Simulation summary

Within HSE06 on r2SCAN geometries, an In atom (neighbours O at 2.08, 2.09, 2.21, 2.22, 2.23 and 2.34 Å; nearest metal In at 3.14 Å; 4.95 Å from the defect) at an O vacancy (charge +1; the missing O was bonded to 3 Ga; nearest metals Ga at 1.9 Å, Ga at 2.1 Å, Ga at 2.3 Å, Ga at 3.3 Å and In at 3.4 Å) in amorphous In-Ga oxide (In:Ga = 1:1) (remark: not checked against measurements; a learned potential made the glass; the structure isn't a minimum in HSE06; it may ionize in a larger cell; this method's Ga and In couplings were 30 to 70% too small in two measured radicals; the isotropic part lacks core polarization; this form is never the stable one in HSE06) is found to have an a_iso(¹¹⁵In) of 106 MHz, a smallest-magnitude principal value of the ¹¹⁵In hyperfine tensor of 103 MHz, an A_mid(¹¹⁵In) (hyperfine principal value of intermediate magnitude) of 103 MHz and a largest-magnitude principal value of the ¹¹⁵In hyperfine tensor of 113 MHz.
Within optB88-vdW//r2SCAN+rVV10, the reaction Hf(OiPr)4 → Hf(OiPr)3* + OiPr* (Hf(OiPr)4 = tetraisopropoxohafnium) on a-TiO2 with a surface OH coverage of 4.1 per nm² (1.46 nm² cell) (remark: not checked against measurements; one patch of a glass that a learned potential made) is found to have a reaction energy before product desorption, relative to the separated reactants of -2.49 eV.
Within LAK with a full core hole on r2SCAN geometries, an O atom (neighbours Ga at 1.82 Å (which has 4 O), In at 2.13 Å (5 O), In at 2.22 Å (5 O)) in low-density amorphous InGaZnO4 (4.75 g/cm³) (defect-free, quenched sample 2, 1 eV broadening, energy scale calibrated to ZnO's measured peak) (remark: not checked against measurements; a learned potential made the glass) is found to have an oxygen K-edge photoabsorption cross section at peak 1 of 3 of 0.97 Mb, a σ_abs at O K-edge peak 2 of 3 of 0.79 Mb and an O K-edge absorption cross section at the 3rd of 3 peaks of 0.40 Mb.
The reaction Al-O + HBr → Al-Br + H-O of one molecule with one Al-O bond in amorphous Al2O3 (at one 1.74 Å bond picked as typical, with the attacked Al bonded to 4 O, and the leaving O to 3 Al at angles of 114° and 116° to the bond) was studied in r2SCAN on r2SCAN+rVV10 geometries (remark: barely checked against measurements; a learned potential made the glass; other bonds change too; probably about 0.2 eV too low, to judge by coupled cluster on molecules; the search is unsure in glasses with a metal; the highest of 2 saddles; the attacked bond doesn't fully break; a higher saddle may lie on the way; the search may have missed a lower form), where its E(TS) − E(free molecule) − E(empty glass) equals 3.19 eV.
the loss of one H atom from adsorbed AlH3Cl to the Al/Sc-terminated Al3Sc(111) surface, leaving AlH2Cl* and H* was studied in rev-vdW-DF2 (remark: this method puts whole depositions too far uphill), where its reaction energy relative to isolated adsorbed species, without coadsorbate interactions equals -0.46 eV.
the aqueous conversion of [MoO2(C2H5O2)(OH)(H2O)] (distorted octahedral, singlet, ligand bound by 1 alcohol O and 1 alcohol OH, protonated at coordinated alcohol O) to [MoO2(C2H6O2)(OH)2] (trigonal bipyramidal, singlet, ligand bound by 1 alcohol OH, protonated at alcohol O and coordinated alcohol O) (balanced by liquid water; ligand, in any protonation state: ethylene glycol) was studied in r2SCAN-D4/SMD//B3LYP-D4 with no outer waters (remark: not checked against measurements), where its standard Gibbs free energy change at 25 °C equals 14.4 kJ mol⁻¹.
Within r2SCAN+rVV10, Ga-substituted rutile TiO2 (8-f.u. supercell, 2 Ga_Ti, 1 oxygen vacancy) (lowest arrangement found, (110) film at 0% biaxial strain, space group Cm, the ideal rutile cell's axes a ≤ b) (remark: not checked against measurements; for one orientation of the dopants) is found to have an a-axis lattice constant of 4.581 angstrom, a b lattice parameter of 4.581 angstrom, a unit cell parameter c of 2.974 angstrom, a formula-unit volume of 31.19 Å³ and a greatest deviation of any interaxial angle from 90° of 1.8 deg.
Within r2SCAN + Boltzmann transport with a constant relaxation time, B2 ScZn (Pm-3m) (r2SCAN structure) (remark: this method missed its lab check on Hall coefficients for a constant mean free path; the mean Hall coefficient's sign depends on the scattering that is assumed) is found to have an ordinary Hall coefficient R_0 in the weak-field limit at 295 K (negative for electron-like carriers) of 1.24 ×10⁻¹⁰ m³/C.
Within LAK on r2SCAN geometries, a Ga atom (neighbours O at 1.84, 1.85, 1.87 and 1.89 Å; nearest metal Ga at 2.93 Å; 4.32 Å from the defect) at an O vacancy (charge +1; the missing O was bonded to 3 Ga; nearest metals Ga at 1.7 Å, Ga at 2.1 Å, Ga at 2.4 Å, Ga at 3.2 Å and Ga at 3.4 Å) in a-Ga2O3 (remark: a learned potential made the glass; this form is never the stable one in HSE06) is found to have a s-like net spin within the atom's PAW radius of 0.003 electrons, a spin-up minus spin-down p occupancy of the atom's PAW sphere of 0.002 electrons and a d spin density integrated over the atom's PAW sphere of 0.000 electrons.
Within collision theory for hard spheres 5 Å across, the Ga(CH3CH)(C2H5)2 + H2O abstraction channel of the gas-phase Ga(C2H5)3 + OH reaction (remark: not checked against measurements; no saddle was found, and the real rate may be far lower) is found to have an upper bound on log10(k_∞/cm³ molecule⁻¹ s⁻¹) at 100 °C of -9.2, an upper bound on log10(k_∞/cm³ molecule⁻¹ s⁻¹) at 200 °C of -9.2, an upper bound on log10(k_∞/cm³ molecule⁻¹ s⁻¹) at 300 °C of -9.2 and an upper bound on log10(k_∞/cm³ molecule⁻¹ s⁻¹) at 400 °C of -9.1.
gaseous TiI was studied in PBE0-D3(BJ), where its total dipole moment equals 4.57 D, its E_HOMO equals -5.24 eV, its calculated HOMO–LUMO gap equals 2.99 eV, its zero point energy equals 1.5 kJ mol⁻¹, its standard absolute molar entropy, 298 K equals 270 J/(mol K) and its harmonic ν̃ of the most intense IR band equals 254 cm-1.
Within PBE0-D3(BJ)//ωB97X-D3(BJ), dissociative ionization of gaseous AlH2(OH2) into AlH(OH2) + H⁺ + 2 e⁻ by electron impact (remark: not checked against measurements; a structure keeps a stray imaginary mode) is found to have a thermodynamic energy threshold E_thr at 0 K of 15.97 eV.